Calculated properties

Zn2SSe (space group P-4m2, #115), (001) in-plane biaxial strain of -0.8% by SevenNet-0+D3(BJ) (machine-learned potential) -> average volume per atom 21 A^3/atom
Ga2PAs (space group F-43m) by PBE -> ΔE relative to the P-4m2 configuration 1.748 meV per atom
cubic zirconium mononitride by PBE -> bulk elastic modulus 250 GPa [lab value: bulk modulus 249 GPa (cubic rocksalt)]
MnSbSe2I (space group C2/m, #12), non-spin-polarized by r²SCAN -> calculated energy gap 0.0 eV
HYO2 (space group Pnma, #62) by PBEsol -> electron band mass 0.48 m_e
AlB3N3As (space group P3m1, #156), under 1 GPa by LDA -> density of states within about 0.2 eV of the Fermi energy 0.224 states/eV per atom
Zr4GeAs7 (space group Pm) by r²SCAN -> ρ_calc 6.960 g/cm3, avg. NN distance rNN 2.729 Å, lattice parameter a 6.776 Å, unit cell dimension b 3.702 Å, unit cell dimension c 9.148 Å, lattice parameter β (conventional cell) 90.03 °
Mg4Te3Se (space group P-43m, #215) by PBEsol -> ρ_calc 3.690 g/cm3, avg. NN distance rNN 2.673 Å, lattice parameter a 6.313 Å, average distance from the Mg site to its 4 nearest neighbors 2.735 Å
CuBr (cuprous bromide) (space group F-43m, #216), constrained to the CuCl lattice by PBE -> calculated minimum direct energy gap 0.714 eV [lab value: unstrained CuBr (cubic, F-43m): band gap 2.94 eV (293 K)]
Ga3InSe3S (space group P3m1, #156) by PBE+D4 (remark: doubtful: it includes the strain energy of another functional's geometry) -> E_f -0.5 eV per atom
Al3InN4 (space group P3m1, #156), (0001) in-plane biaxial strain of +2% by PET-MAD-S 1.6 (machine-learned potential) -> average volume per atom 12 A^3/atom
hexagonal GaTe (space group P63/mmc) by PBE+D3(BJ) -> elastic tensor component C44 10.36 GPa, ν (Hill average) 0.234, density of states within about 0.2 eV of the Fermi energy 0.016 states/eV per atom
NbCrN2 (space group P4/mmm, #123) by PBEsol -> magnetization M 0.6 μB/atom
Li6Na3K3As4 (space group Cm, #8) by PET-OMat-S (machine-learned potential) -> lowest Γ-point phonon frequency excluding acoustic modes (imaginary reported as negative) 37.89 cm^-1
HfNb2CN2 (space group P-3m1) by PBE (remark: doubtful: it includes the strain energy of another functional's geometry) -> E_f -1.1 eV per atom
Ga2NAs (space group Cm, #8), (001) in-plane biaxial strain of +0.5% by r²SCAN -> average volume per atom 17 A^3/atom
YAlO3 (space group R-3) by RPBE -> harmonic mean of the directional hole effective masses 1.832 m_e
Sc2SnTe4 (space group R-3m, #166) by rev-vdW-DF2 -> average volume per atom 31 A^3/atom
CrPSe4, sheet, +6% biaxial strain in its plane by MS2 -> ionization potential 5.9 eV
PdAu3Sb (space group P2/m, #10) by LDA -> E_f 0.0 eV per atom
Ge3As4 (space group I-43d, #220) by HSEsol (remark: doubtful: the step to a band edge, which was taken from another method's bands, may not hold here) -> calculated energy gap 0.0 eV
Co4TiAl3 (space group Im-3m), on the lattice of Co4Al3Fe by LDA -> density of states within about 0.2 eV of the Fermi energy 0.519 states/eV per atom, maximum atom-resolved spin moment 0.000 Bohr magnetons
SbNbBi2I2 (space group P-6m2, #187) by LAK (remark: doubtful: it includes the strain energy of another functional's geometry) -> E_f 0.3 eV per atom
BiCl3 (bismuth trichloride), isolated sheet by LDA -> ionization potential 7.9 eV